DFT results

Formula & Case & Method & Born effective charge Z* of Sn (average) [e] & Born effective charge Z* of Zr (average) [e] & Born effective charge Z* of O (average) [e] \\
\hline
monoclinic P21/c ZrO$_2$ doped with 6.25% Sn on the cation sites & on a (111) polar-phase template at +2% epitaxial strain, in its own energetically favored orientation, one Zr$_{30}$Sn$_2$O$_{64}$ quasirandom configuration & r2SCAN+rVV10 & 4.62 & 5.31 & -2.63 \\